First-principles data

| compound | symmetry | functional | result |
|---|---|---|---|
| In2AuY | No. 139 | r²SCAN | yttrium electric field gradient (Vzz) 0.33 ×10²¹ V/m²; EFG asymmetry parameter η at the Y site 0.00 |
| Al2Fe9Y | No. 127 | r²SCAN | yttrium electric field gradient (Vzz) -3.25 ×10²¹ V/m²; EFG asymmetry parameter η at the Y site 0.00; aluminum electric field gradient (Vzz) 0.51 ×10²¹ V/m²; EFG asymmetry parameter η at the Al site 0.89; Al NQCC (absolute value) 1.82 MHz; Al NQR frequency ν_NQR (highest line) 0.490 MHz |